Computed values

r²SCAN + a Boltzmann size-effect model gives orthorhombic CoW2B2 (Immm) (averaged over orientations, single crystal with fully diffuse surfaces) (remark: not checked against measurements; its bulk resistivity comes from a calculation that missed its lab check) a square-wire resistivity at 295 K and 5 nm linewidth of 40.9 μΩ cm, a square-wire resistivity at 295 K and 10 nm linewidth of 29.5 μΩ cm, a square-wire resistivity at 295 K and 20 nm linewidth of 23.9 μΩ cm and a square-wire resistivity at 295 K and 50 nm linewidth of 20.7 μΩ cm. r²SCAN + a Boltzmann size-effect model predicts that MgAg2Zn (Fm-3m) ((111) top surface, current along [10-1], single crystal with fully diffuse surfaces) (remark: not checked against measurements; its bulk resistivity comes from a calculation that missed its lab check) has a square-wire resistivity at 295 K and 5 nm linewidth of 24.2 μΩ cm, a square-wire resistivity at 295 K and 10 nm linewidth of 14.3 μΩ cm and a square-wire resistivity at 295 K and 20 nm linewidth of 9.30 μΩ cm.